First-principles data

Compound, Space group, Case, Method, Remark, Result
triclinic Ga7BAs4Sb4, P1, "neutral As-on-Sb antisite (As_Sb) (site 2 of 4), relative to the pure elements, supercell of 32 atoms", r2SCAN+D3(BJ)+SOC, doubtful: it includes the strain energy of another functional's geometry, formation energy -0.3 eV
monoclinic Sn2TiSe6, C2/m, -, r2SCAN+D3(BJ), -, lattice constant a 13.85 Å; lattice constant b 3.738 Å; lattice constant c 9.063 Å; density 5.578 g/cm³; mean distance to the nearest neighbour 2.635 Å; β of the conventional cell 105.5 °
MgZnS2, Pmc21, "(010) surface, 13.5 Å film", hybrid DFT (HSE06), -, mean distance to the nearest neighbour 2.358 Å; distance between the film's outermost nuclei 11.61 Å; shortest distance between two atoms 2.330 Å
tetragonal Co4Ca3Si4, I-42m, "substitutional Ga on the Si site (Ga_Si), sublattice concentration 1/12", DFT (r2SCAN), -, density of states within about 0.4 eV of the Fermi level 0.547 states/eV per atom
(010) wolframite-type NbGaO4 surface, -, 11.1 Å thick film, DFT (PBEsol), -, electron affinity 4.7 eV
(010) orthorhombic PdIrNb2Si2 surface, Pmc21, 14.6 Å thick film, DFT (PBEsol), -, surface energy 3.0 J/m2
Sr5Au2Sn5, C2/m, -, hybrid DFT (HSE06), -, density of states within about 0.4 eV of the Fermi level 0.424 states/eV per atom
tetragonal Ni9Ti2Sb, P4/mmm, "substitutional Pb on the Sb site (Pb_Sb), sublattice concentration 1/4", DFT (PBEsol), -, density of states within about 0.4 eV of the Fermi level 0.458 states/eV per atom
orthorhombic ordered W0.5Mo0.5Te2, Cmm2, "isolated sheet, 1 ML", rVV10, -, electron affinity 3.9 eV
(001) cubic IrLaGe surface, P213, 12.9 Å thick film, DFT (r2SCAN), -, work function 3.4 eV
Mo2W2NbS10, -, "neutral S vacancy (V_S) (next to 2 Mo and 1 W) in a sheet, 30-atom supercell", HLE17, doubtful, work function 7.1 eV
tetragonal Mo2SrSi2C, P4/mmm, "substitutional N on the C site (N_C), sublattice concentration 1/4", HSE03, -, density of states within about 0.4 eV of the Fermi level 0.343 states/eV per atom